Calculated properties

CrHf2In (P4/mmm); PET-OMat-S (machine-learned potential); volume 19.3 Å3/atom
Co2Ni2SnY (Cmmm); PET-OMat-S (machine-learned potential); compression modulus 123 GPa
Ca2Pt3Zn (R-3m); HSE12s; density of states within about 0.4 eV of the Fermi energy 0.292 states/eV per atom
Mg6Zn3Cd (Cm); SCAN (remark: doubtful: it includes the strain energy of another functional's geometry); Mg3Zn2–Mg3Cd2 mixing energy (Immm endmembers as reference) 6.124 meV/atom
Th3Te3H3IBr2 (Cm); HSE06+D3(BJ); lowest zone-center optical phonon frequency (negative if imaginary) 56.95 cm-1
Ir2CuAl (P4mm); LDA; volume 12.9 Å3/atom
NaLa2AgTe4 (P2/m); GGA-PBEsol (remark: doubtful); average ε∞ 9.678; mean long-wavelength refractive index 3.111
In4AlN5 (Imm2), +2.4% uniaxial strain along [010]; GGA-PBEsol; E(ε) − E(0) 4.245 meV/atom; longitudinal stress in uniaxial tension (+) or compression (−) 3.914 GPa
Ni3Pd3Ti2 (C222); EAM (force field); polycrystalline shear wave velocity 1.711 km/s; ΘD (elastic) 237.9 K
Nb3W4 (R3m); GGA-PBEsol (remark: without LO-TO splitting); highest-frequency Γ mode without LO–TO splitting 255 cm-1
Mo4NbTa (Cmm2); HSE12; density of states within about 0.2 eV of the Fermi energy 0.381 states/eV per atom
BaS4W (I41/amd); r²SCAN (remark: without LO-TO splitting); highest-frequency Γ mode without LO–TO splitting 496 cm-1
CdCl6Cs2Ge (Fm-3m); HSE; lowest zone-center optical phonon frequency (negative if imaginary) 38.53 cm-1
Ga2AlBSb4 (P3m1); vdW-DF3-opt1; volume 26.1 Å3/atom
Al3GaO8Zn2 (R-3m), ε_biax = -1.2% in the (0001) plane; HSE06+BSE; real part of the complex refractive index at 589 nm with excitonic effects 1.875
InV2W (P4/mmm); HISS; c44 107.0 GPa; Hill-averaged Poisson ratio 0.251; isotropic aggregate VP 5.262 km/s; polycrystalline shear wave velocity 3.034 km/s; ΘD (elastic) 400.8 K